| formula | system | theory | remark | result |
|---|---|---|---|---|
| Sn on Ru's site in amorphous Ru72B28 | mean over sites | RPBE on r2SCAN geometries | not checked against measurements; a learned potential made the glass; some hops differ from the host atom's; sites were chosen for an easy hop of the host's atom | binding energy to a neighbouring Ru vacancy (positive if they attract) 0.46 eV |
| potassium in place of an ruthenium atom in amorphous Ru50Zr50 | arithmetic mean over sites | RPBE on r2SCAN geometries | not checked against measurements; a learned potential made the glass; some hops differ from the host atom's; sites were chosen for an easy hop of the host's atom | binding energy to a neighbouring Ru vacancy (positive if they attract) 1.08 eV |
| zirconium in place of an ruthenium atom in amorphous Ru80P20 | arithmetic mean over sites | DFT (r2SCAN) | not checked against measurements; a learned potential made the glass; only 2 sites gave a value; sites were chosen for an easy hop of the host's atom | binding energy to a neighbouring Ru vacancy (positive if they attract) 0.30 eV |
| sodium in place of an ruthenium atom in amorphous Ru37Ta37N26 | arithmetic mean over sites | PBEsol on r2SCAN geometries | not checked against measurements; a learned potential made the glass; only 1 site gave a value; sites were chosen for an easy hop of the host's atom | binding energy to a neighbouring Ru vacancy (positive if they attract) 0.33 eV |
| titanium in place of an ruthenium atom in amorphous Ru50Zr50 | arithmetic mean over sites | RPBE on r2SCAN geometries | not checked against measurements; a learned potential made the glass; some hops differ from the host atom's; sites were chosen for an easy hop of the host's atom | binding energy to a neighbouring Ru vacancy (positive if they attract) -0.40 eV |
| zinc in place of an ruthenium atom in amorphous Ru70Ta30 | arithmetic mean over sites | RPBE on r2SCAN geometries | not checked against measurements; a learned potential made the glass; sites were chosen for an easy hop of the host's atom | binding energy to a neighbouring Ru vacancy (positive if they attract) 0.22 eV; barrier to hop into a neighbouring Ru vacancy 0.14 eV |
| zirconium in place of an ruthenium atom in amorphous Ru72B28 | arithmetic mean over sites | DFT (r2SCAN) | not checked against measurements; a learned potential made the glass; some hops don't start from their lowest state; only 1 site gave a value; sites were chosen for an easy hop of the host's atom | binding energy to a neighbouring Ru vacancy (positive if they attract) 0.11 eV; barrier to hop into a neighbouring Ru vacancy 0.08 eV |
| antimony in place of an ruthenium atom in amorphous Ru50Ta50 | arithmetic mean over sites | DFT (r2SCAN) | not checked against measurements; a learned potential made the glass; only 1 site gave a value; sites were chosen for an easy hop of the host's atom | binding energy to a neighbouring Ru vacancy (positive if they attract) 0.49 eV; barrier to hop into a neighbouring Ru vacancy 0.94 eV |